compound & system & method & distance between Bi and its nearest neighbor O in the +2 charge state [Å] & off-center displacement of Bi (charge state +2) [Å] & distance between Bi and its nearest neighbor O in the +1 charge state [Å] & off-center displacement of Bi (charge state +1) [Å] & distance between Bi and its nearest neighbor O in the 0 charge state [Å] & off-center displacement of Bi (charge state 0) [Å] \\
\hline
YAG (Y3Al5O12) & substitutional bismuth impurity at the yttrium site & HSE06 hybrid DFT & 2.19 & 0.00 & 2.28 & 0.00 & 2.38 & 0.00 \\